[r2SCAN+rVV10] amorphous Si3N4 with 4.3 × 10¹⁴ F/cm² and 4.3 × 10¹⁴ NH/cm², etch step (*N)2(*NH)SiF + HF(g) + H2O(g) → (*N)(*NH)SiF2 + *NH + H2O(g) (HF breaking the Si-N back bond (to *N), with H2O as the proton's relay), at the Si that starts bonded to F at 1.59, N at 1.69, N at 1.80 and N at 1.84 Å, whose 1.80 Å bond breaks, 1.16 nm² cell (remark: a ligand bridges two atoms, which the equation doesn't show; its edge-sharing tetrahedra may be unusually reactive; one patch of a glass that a learned potential made; one site of one small amorphous model; the surface is metastable, as it has a lower form): newly formed Si–F bond distance in the product state = 1.64 Å, newly formed N–H bond distance in the product state = 1.02 Å
[r2SCAN ΔSCF on r2SCAN+rVV10 geometries] W(110)-(2×1)-O (θ = 1/2, 3-fold hollow sites), Ti atom (in C6H18N3Ti; bonded to 3 N, and to 2 O of the surface) of the adsorbed product of the step Ti(NMe2)4 → Ti(NMe2)3* + NMe2*, coverage 0.88 per nm² (remark: its lab check passed, but had no case like this; its calibration, in a metal, may not carry over; the product may have lower forms; less sure for a transition metal in a compound): Ti 2p3/2 core-level binding energy (CLBE, Fermi-level reference, aligned to one measured peak) = 455.33 eV
[BEEF-vdW on rescaled rev-vdW-DF2 geometries] Pt in place of one Ti atom 2.8 Å below the Si/Ti-terminated C54-TiSi2(131) surface, axes a < b < c (remark: the same calculation in rev-vdW-DF2 missed its lab check on pure metals): substitution energy E_sub (Pt on the Ti site, elemental solid reference states) = 1.22 eV, energy of the impurity at this site relative to the same kind of site 4.6 Å deep (negative means more stable here) = 0.29 eV
[HSE06 hybrid DFT] an As dangling bond (backed by one As, one Ga and one In) with added Cl near the interface of Al2O3 on As-terminated In0.5Ga0.5As(001), 1.3 Å into the In0.5Ga0.5As from interface 2, the lower As-terminated (001) face of In0.5Ga0.5As against Al2O3 (remark: one site in one model; the passivant doesn't stay bonded at the defect; the defect moves or rebonds away from this site): total spin moment in charge state -1 = 1 Bohr magnetons, closest-neighbor bond length of the Cl atom, to Al, charge state -1 = 2.323 Å, intrinsic atomic orbital (IAO) partial charge of Cl in charge state -1 = -0.30 e, largest Hirshfeld atomic magnetic moment, on As, in charge state -1 = 0.63 Bohr magnetons